First-principles data

DFT-r2SCAN predicts that NaLuHg2O4 in Pmma has a calculated lowest direct bandgap of 1.95 eV.
r2SCAN+rVV10 gives RuAsP in P2/m a static dielectric constant ε_0 of 30.5.
DFT-r2SCAN predicts that Y2Ir intermetallic in Pbcm has an E_f of -0.72 eV/atom.
DFT-HSE06 gives Ba2B3S6F in P-6 a mean atomic volume of 27.8 Å³/atom.
DFT-r2SCAN predicts that Zr4SnC3 (zirconium tin carbide) in R-3m has a calculated energy band gap of 0.00 eV.
Experiment gives CuAl2 (θ, body-centred tetragonal, I4/mcm) a resistivity of 7 μΩ cm (293 K). DFT-r2SCAN gives fluorite-type CuAl2 in Fm-3m a ρ(300 K) of 4.0 μΩ·cm.
r2SCAN with independent particles and G0W0's gap, at long wavelengths predicts that La2TiO4S in Imm2 has a long-wavelength birefringence in the independent-particle approximation of 0.039 and a zero-frequency IPA refractive index n(0) of 2.03.
a calculation of effective masses (r2SCAN on HSE06's structure, without spin-orbit coupling) predicts that Li2ZrTeO6 in R3 has an effective hole mass m_h* along the direction of smallest mass of 2.74 m0, an effective hole mass m_h* along the direction of largest mass of 4.26 m0, an energy separation to the next band at the valence band maximum of 0.20 eV, a smallest r²SCAN direct gap between the first and second conduction bands near the band edge of 2.04 eV and a minimum VB1–VB2 splitting over states near the VBM of 0.00 eV.
DFT-r2SCAN predicts that RbAgF2 (rubidium silver fluoride) in Pmmn has a mass density of 5.41 g/cm³ and a cohesive energy (E_coh) of 3.31 eV/atom.
DFT-PBEsol predicts that PtGaAl in F-43m has a mass density of 9.42 g/cm³ and a density of states at the Fermi level of 0.38 per eV per atom.
r2SCAN, averaged at 300 K predicts that LiGaO2 (lithium gallate) in I-42d has a ⟨m_h*⟩ of 2.32 m0.
DFT-r2SCAN predicts that K2TaSbO6 in R3 has a mass density of 5.14 g/cm³, an E_hull (compound itself excluded from the hull) of 58 meV/atom and a cohesive energy (E_coh) of 5.22 eV/atom.
r2SCAN+rVV10 predicts that ZrNiH4 (zirconium nickel hydride) in I41/a has a net magnetic moment μ of 0.00 μ_B/atom.
r2SCAN+rVV10 predicts that ThAlH2 in Cmcm has an E_f of -0.48 eV/atom.
r2SCAN+rVV10 gives WAs2Te2 in P3m1 a mass density of 7.54 g/cm³, an E_hull (compound itself excluded from the hull) of 28 meV/atom and a cohesive energy (E_coh) of 3.95 eV/atom.
r2SCAN+rVV10 gives Mn3SeS2 in I4/mmm an E_f of -1.01 eV/atom.